Calculated properties

Al3ZnNi4(110) surface (space group P4/mmm) (film 8.1 angstroms in thickness) was studied in r2SCAN meta-GGA, where its mean distance to the nearest neighbour equals 2.415 Å, its distance between the film's outermost nuclei equals 6.238 Å and its shortest distance between two atoms equals 2.347 Å.
AlMo5Nb6 (space group Immm) was studied in DFT (PBEsol), where its density of states within about 0.4 eV of the Fermi level equals 0.646 states/eV per atom, its shear modulus (Hill average) equals 79.95 GPa, its Young's modulus (Hill average) equals 213.5 GPa, its Poisson's ratio (Hill average) equals 0.335, its longitudinal speed of sound in a polycrystal equals 5.984 km/s and its transverse speed of sound in a polycrystal equals 2.979 km/s.
Within r2SCAN meta-GGA, LuLaO3(11-20) surface (space group P3m1) (film 3.7 angstroms in thickness) is found to have a mean distance to the nearest neighbour of 2.151 Å, a distance between the film's outermost nuclei of 2.581 Å and a shortest distance between two atoms of 2.110 Å.
A neutral missing Se atom (next to 3 Mo) in Mo3WSe4Te4 (space group Pmm2) (supercell size: 24 atoms) was studied in HSE06 hybrid DFT, where its calculated widest gap near the Fermi level equals 0.516 eV and its calculated gap between filled and empty levels equals 0.516 eV.
CuPt5(110) surface (space group C2/m) (film 8.0 angstroms in thickness) was studied in WC, where its work function equals 5.36 eV.
Within HSE12s, a neutral Au vacancy in BaPtAuAs2 (space group P4/nmm) (30-atom cell) is found to have a density of states within about 0.4 eV of the Fermi level of 0.306 states/eV per atom.
Ga5Rh2(001) surface (space group C2/c) (film 10.7 angstroms in thickness) was studied in HSE06 hybrid DFT, where its calculated band gap equals 0.00 eV.
Within HSE06 hybrid DFT, In2CdCu2Se5 (space group P1) is found to have a calculated widest gap near the Fermi level of 0.577 eV and a calculated gap between filled and empty levels of 0.577 eV.
Within AM05, a neutral missing Cs atom (8-fold site) in CdCs3Cl5 (space group I4/mcm) (supercell size: 36 atoms) (remark: doubtful: the moment doesn't fit the electron count, so bands are partly filled on this k-mesh) is found to have a net spin moment of the cell of 0.680 μB and a largest spin moment on one atom of 0.282 μB.
Se substituting for P (site 4 of 7) in Al6BP7 (space group R3m) (1 in 21) was studied in HSE06 hybrid DFT (remark: doubtful), where its net spin moment of the cell equals 1 μB.
GaTlPd4Nb2 (space group Pmmm) was studied in BEEF-vdW, where its density of states within about 0.4 eV of the Fermi level equals 0.683 states/eV per atom.
Within HSE06 hybrid DFT, a neutral H interstitial defect in MgO (space group Ibam) (supercell size: 48 atoms) is found to have a calculated widest gap near the Fermi level of 4.149 eV and a calculated gap between filled and empty levels of 0.000 eV. When undoped MgO (phase not stated) is measured, the band gap is 7.8 eV (bulk value, approximate).
Within r2SCAN meta-GGA, GaAl2P2Sb (space group Cm) (remark: doubtful) is found to have a mean electron effective mass of 0.36 m_e.
Within HISS, Nb on the Ta site in Al4Ir5Ta (space group P4/mmm) (1 out of 4) is found to have a density of states within about 0.4 eV of the Fermi level of 0.140 states/eV per atom.
Within r2SCAN+rVV10, Ni3B(110) surface (space group I-4) (film 11.8 angstroms in thickness) is found to have a surface energy of 2.54 J/m2.
Within r2SCAN meta-GGA, Te on the As site (next to 4 In) in Ga2In5P5As2 (space group Imm2) (1 out of 4) is found to have a calculated widest gap near the Fermi level of 0.718 eV and a calculated gap between filled and empty levels of 0.000 eV.
Te on the Mo site in MoO3-II (space group P21/m) (1 out of 8) was studied in N12-SX, where its calculated widest gap near the Fermi level equals 2.777 eV and its calculated gap between filled and empty levels equals 2.777 eV. When undoped MoO3 (Pnma) is measured, the optical gap is 3.05 eV (approximate).
ordered CdS0.5Te0.5 (space group Cm) was studied in DFT (PBEsol), where its volume equals 29.3 Å³/atom.
In on the Ti site (site 2 of 2) in β-Ti4Bi2O11 (1 out of 8) was studied in HSE06 hybrid DFT, where its calculated widest gap near the Fermi level equals 3.791 eV and its calculated gap between filled and empty levels equals 0.000 eV. Experiment gives undoped Ti4Bi2O11 (monoclinic, C2/c) an optical gap of 3.24 eV (powder, UV-Vis diffuse reflectance).
Within r2SCAN meta-GGA, a neutral Cu interstitial in Cu2CaSrF8 (space group I-4) (supercell size: 24 atoms) is found to have a net spin moment of the cell of 3 μB and a largest spin moment on one atom of 0.688 μB.
In5HfLu2 (space group Cmmm) was studied in PET-OMAD-S (machine-learned potential), where its transverse speed of sound in a polycrystal equals 1.722 km/s and its elastic Debye temperature equals 202.4 K.
A neutral missing Al atom (site 1 of 3) in Al3GaIn4P8 (space group Pm) (supercell size: 32 atoms) was studied in r2SCAN+rVV10 (remark: doubtful: the moment doesn't fit the electron count, so bands are partly filled on this k-mesh), where its net spin moment of the cell equals 1.556 μB and its largest spin moment on one atom equals 0.324 μB.
Within r2SCAN meta-GGA, AlFeMnW (space group F-43m) is found to have a density of states within about 0.4 eV of the Fermi level of 0.303 states/eV per atom.
The (001) surface of Au5Ag6Sn (space group Immm) (18.4 Å film) was studied in r2SCAN meta-GGA, where its surface energy equals 1.06 J/m2.